Simulation summary

[MS-PBEl] CaRhSiN [#129]: mean atomic volume = 15.9 Å3/atom
[r2SCAN meta-GGA] Zr3Ta6B2C [#12]: N(E) within ~0.4 eV of E_F = 0.591 states/eV per atom, highest zone-center phonon frequency of the computed cell = 728.5 1/cm, energy of mixing ΔE_mix (reference states: ZrTa2C and ZrTa2B, both in space group Cmmm) = -9.017 meV/atom
[B3PW91] TiGeO4 [#88]: computed band-gap energy = 4.56 eV
[DFT (PBEsol)] silver thallium telluride AgTlTe [#129] (remark: doubtful): reciprocal of the direction-averaged inverse hole effective mass = 0.391 m0
[HSE06 hybrid DFT] magnesium zinc cadmium oxide MgZn5CdO7 [#8]: computed band-gap energy = 2.32 eV
[G0W0+BSE] BaSiN2 [#122]: BSE refractive index at 589 nm = 2.498
[DFT (PBEsol)] magnesium lead tin telluride MgPbSn2Te4 [#10] (remark: without LO-TO splitting): highest optical phonon frequency at Γ = 166 1/cm
[HSE06 hybrid DFT] Sr-Au-Al compound SrAu2Al [#166]: N(E) within ~0.2 eV of E_F = 0.372 states/eV per atom, ⟨v_F⟩ = 8.899 10⁵ m/s